{"compound": "(110)-oriented M-YTaO₄ surface", "system": "film thickness 9.5 Å", "method": "hybrid DFT (HSE06)", "mean nearest-neighbour distance [Å]": 1.949, "film thickness (nucleus to nucleus) [Å]": 8.588, "shortest interatomic distance [Å]": 1.837}